Simulation summary

Within r2SCAN+rVV10, SrF (P4/nmm, #129) is found to have a worst-axis ρ_0λ of 480 ×10⁻¹⁶ Ω m².

Within DFT (r2SCAN), Y3ReC3 (Cmcm, #63) is found to have a worst-axis ρ_0λ of 44.4 ×10⁻¹⁶ Ω m².

Ba3Sr2Ag (Immm) was studied in DFT (r2SCAN), where its worst-axis ρ_0λ equals 53.6 ×10⁻¹⁶ Ω m².

BaSrRu2Si2 (P4mm, #99) was studied in r2SCAN+rVV10, where its worst-axis ρ_0λ equals 92.9 ×10⁻¹⁶ Ω m² and its transport spin polarization P_t equals 34 %.

Within DFT (r2SCAN), NiPd2 (Immm, #71) is found to have a worst-axis ρ_0λ of 10.9 ×10⁻¹⁶ Ω m² and a transport spin polarization P_t of 32 %.

Ba2RhZn (P6_3/mmc, #194) was studied in r2SCAN+rVV10, where its worst-axis ρ_0λ equals 169 ×10⁻¹⁶ Ω m².

Within r2SCAN+rVV10, BaFeC (P4/nmm, #129) is found to have a worst-axis ρ_0λ of 106 ×10⁻¹⁶ Ω m².

Ba8N2S (C2/m) was studied in r2SCAN+rVV10, where its worst-axis ρ_0λ equals 950 ×10⁻¹⁶ Ω m².

La3BCCl3 (P-1) was studied in DFT (r2SCAN), where its worst-axis ρ_0λ equals 581 ×10⁻¹⁶ Ω m².

Y4CAs (C2/c, #15) was studied in r2SCAN+rVV10, where its worst-axis ρ_0λ equals 107 ×10⁻¹⁶ Ω m².

KBa2O (Cmme, #67) was studied in r2SCAN+rVV10, where its worst-axis ρ_0λ equals 140 ×10⁻¹⁶ Ω m² and its transport spin polarization P_t equals -13 %.